DFT results

At the PET-OMat-S (machine-learned potential) level, SiGe (#156) shows a minimum optical phonon frequency ω_min at the Γ point (imaginary modes negative) of 59.14 cm⁻¹.

At the r2SCAN level, L12 Pd3Fe ((110) in-plane biaxial strain of +4.5%) shows a minimum optical phonon frequency ω_min at the Γ point (imaginary modes negative) of 89.81 cm⁻¹.

According to r2SCAN, Al5P3As2 (C2) (on the lattice of Ga5P3As2) has a minimum optical phonon frequency ω_min at the Γ point (imaginary modes negative) of 135.3 cm⁻¹, a one-third of the trace of the high-frequency dielectric tensor of 7.664 and a static refractive index n(0) averaged over directions of 2.768.

At the MACE-MPA-0 (machine-learned potential) level, Ti3WN4 (#25) shows a minimum optical phonon frequency ω_min at the Γ point (imaginary modes negative) of 159.5 cm⁻¹.

At the LDA level, strontium disulfide (#71) shows a minimum optical phonon frequency ω_min at the Γ point (imaginary modes negative) of 115.8 cm⁻¹.

At the HSE06 level, ZnMgS2 (#122) (+3% strain applied along the [110] axis) shows a minimum optical phonon frequency ω_min at the Γ point (imaginary modes negative) of 105.4 cm⁻¹.

At the HSE06 level, CdY2SiO6 (R-3) (on the lattice of CdLa2SiO6) shows a minimum optical phonon frequency ω_min at the Γ point (imaginary modes negative) of 111.8 cm⁻¹.

At the PBEsol level, CaPdNiP2 (I-4m2) (+3.6% uniaxial strain along [001]) shows a minimum optical phonon frequency ω_min at the Γ point (imaginary modes negative) of 88.51 cm⁻¹.

At the LDA level, Cr2S3Se (#156) (under 8 GPa pressure) shows a minimum optical phonon frequency ω_min at the Γ point (imaginary modes negative) of 60.55 cm⁻¹.

At the r2SCAN level, Ga2BiAs (P-4m2) shows a minimum optical phonon frequency ω_min at the Γ point (imaginary modes negative) of 59.67 cm⁻¹, a Tr(κL)/3 at room temperature of 13.57 W/mK, a κph(300 K) perpendicular to the c axis of 14.50 W/mK, a lattice contribution to the c-axis thermal conductivity at room temperature of 11.72 W/mK and a direction-averaged lattice contribution to the thermal conductivity at room temperature with every element isotopically pure of 13.71 W/mK.

At the PBEsol level, LuAlB2O6 (R-3) shows a minimum optical phonon frequency ω_min at the Γ point (imaginary modes negative) of 136.6 cm⁻¹, a one-third of the trace of the high-frequency dielectric tensor of 3.430, a Tr(κL)/3 at room temperature of 11.32 W/mK, a κph(300 K) perpendicular to the c axis of 11.85 W/mK, a lattice contribution to the c-axis thermal conductivity at room temperature of 10.26 W/mK and a direction-averaged lattice contribution to the thermal conductivity at room temperature with every element isotopically pure of 11.39 W/mK.

At the rVV10 level, SnMoS4 (Cm) (+4.5% biaxial strain in the (100) plane) shows a minimum optical phonon frequency ω_min at the Γ point (imaginary modes negative) of 56.31 cm⁻¹.

According to r2SCAN, La6MoO12 (R-3) (+1.5% biaxial strain in the (10-10) plane) has a minimum optical phonon frequency ω_min at the Γ point (imaginary modes negative) of 78.97 cm⁻¹, a one-third of the trace of the high-frequency dielectric tensor of 4.550 and a static refractive index n(0) averaged over directions of 2.133.

According to PET-OMAD-S+D3(BJ) (machine-learned potential), Cs4HCl2Br (#10) has a minimum optical phonon frequency ω_min at the Γ point (imaginary modes negative) of 25.64 cm⁻¹.

According to PBEsol, GaY2Si2 (#127) has a minimum optical phonon frequency ω_min at the Γ point (imaginary modes negative) of 75.00 cm⁻¹, a phonon contribution to the basal-plane electrical resistivity at room temperature of 28.00 μΩ cm, a c-axis ρe-ph at room temperature of 28.65 μΩ cm, an electron-phonon coupling strength λ of 0.328 and a mean free path of electrons at room temperature of 7.674 nm.

According to HSE06, AuLa2Si (#47) has a minimum optical phonon frequency ω_min at the Γ point (imaginary modes negative) of 47.89 cm⁻¹.